compound & symmetry & case & measured & method & ΔHf [eV atom⁻¹] \\
\hline
NaCuTiS3 & Pnma & - & - & DFT-r2SCAN & -1.25 \\
Zr2Fe3Ge & P63/mmc & - & - & DFT-r2SCAN & -0.39 \\
Cs7KPd4I24 & I-42m, tetragonal & no spin & - & HSEsol & -0.90 \\
Mg8Sn8Sb15P & C2, monoclinic & - & - & HSEsol & -0.19 \\
Ca4ZrTi3Ge4O20 & P-1, triclinic & - & - & DFT-r2SCAN & -2.89 \\
HfMnNi6 & P63/mmc & - & - & DFT-r2SCAN & -0.27 \\
In8As8OS31 & P1, triclinic & - & - & HSEsol & -0.31 \\
Ni2Pd4As3 & Amm2, orthorhombic & - & - & DFT-r2SCAN & -0.32 \\
Cr2TiO5 & C2/c, monoclinic & - & - & DFT-HSE06 & -2.62 \\
3R-TaS2 & - & - & TaS2 (phase not stated): formation enthalpy -84.6 kcal/mol (298 K) & r2SCAN+rVV10 & -1.21 \\
Mg2ZnSe2S & Cc, monoclinic & - & - & r2SCAN+rVV10 & -1.28 \\
PdCd & P4/mmm, tetragonal & - & - & DFT-r2SCAN & -0.46 \\
Ca2Pt4AlSi3 & C222, orthorhombic & no spin & - & DFT-r2SCAN & -1.05 \\
MnZr8Si7O32 & C2, monoclinic & - & - & PBE0 & -3.12 \\
CaYAlO4 & R3m, rhombohedral & - & - & DFT-r2SCAN & -3.37 \\
Pd3Cu & R-3m, rhombohedral & - & - & DFT-r2SCAN & -0.04 \\
Sc5SiTe5 & C2/m & - & - & r2SCAN+rVV10 & -1.31 \\
Th4Ge3Sb & Cmmm, orthorhombic & - & - & DFT-r2SCAN & -0.98 \\
Hf5Sn2 & P-3m1, trigonal & - & - & DFT-r2SCAN & -0.25 \\
Li2Pb2S3 & R-3m, rhombohedral & - & - & HSE06+D3 & -0.98 \\
ordered Hf1.5Ti0.5N & Pm, monoclinic & - & - & DFT-r2SCAN & -1.35 \\
Sc32Mg16CO15 & R-3m, rhombohedral & no spin & - & DFT-r2SCAN & -1.51 \\
Sr11MgV24O72 & Pm, monoclinic & - & - & DFT-r2SCAN & -2.80 \\
CaPbSnO3 & Pnma, orthorhombic & no spin & - & DFT-r2SCAN & -1.89 \\